First-principles data

We ran r2SCAN on a Mn4GeP(011) slab (#62) and found that its surface energy σ is 1.4 J/m².
When the (20-23) surface of LuHgHf2N2 (P63/mmc) is calculated with r2SCAN, the surface energy σ is 1.8 J/m².
We ran r2SCAN+rVV10 on the (012) surface of MgCd2BeS4 (Pc) and found that its surface energy σ is 0.6 J/m².
We ran r2SCAN on a ZrVGe(001) slab (#129) and found that its surface energy σ is 2.1 J/m².
When an Ag2ScAlHf2Se8(001) slab (#17) is calculated with r2SCAN, the surface energy σ is 0.4 J/m².
When a CoNbO4(110) slab (#109) (NSP calculation) is calculated with r2SCAN, the surface energy σ is 1.3 J/m².
When the (111) surface of RhZnSb (Fm-3m) is calculated with r2SCAN+rVV10, the surface energy σ is 1.2 J/m².
We ran r2SCAN+rVV10 on a pyrite-type CdS2(201) slab and found that its surface energy σ is 0.7 J/m².